According to hybrid DFT (HSE06), Cl migration by the interstitial mechanism in WS2 [P63/mmc] (bulk 2H, charge +1) has a migration energy in the (0 0 1) plane of 0.04 eV.

At the r²SCAN with HSE06 band edges level, a lutetium vacancy defect in NbLuO4 [P2/c] (remark: further charges may be stable) shows an emission bandwidth at room temperature for electron capture by a center of charge 0 of 0.76 eV.

According to r²SCAN with HSE06 band edges, Li on Zn's site in Sr9Cu2Zn4O14 [C2/m] (site 4i at 0.39 0 0.8) (remark: further charges may be stable) has an emission bandwidth at room temperature for electron capture by a center of charge 0 of 0.53 eV.

According to r²SCAN+rVV10, the (010) surface of C8H8BF2LiN2O4 [P21/m] (ending in N (out of ON) over C, 2 H, C, C, 2 H, 2 H, C, C, 2 H, C, ON, O, C, LiBF2, C, O, ON, C, 2 H, C, C, 2 H, 2 H, C, C, 2 H, C, ON and O, from the bulk band edges) has a conduction band minimum below the vacuum level of 3.54 eV.